{"compound": "amorphous InGaZnO4", "system": "O atom (bonded to 4 Zn at 1.90 to 2.04 Å), defect-free, quenched sample 2", "method": "r²SCAN", "remark": "such values missed their lab check; a learned potential made the glass", "NQCC C_Q for ¹⁷O [MHz]": 2.35, "asymmetry parameter of the nuclear quadrupole interaction": 0.81}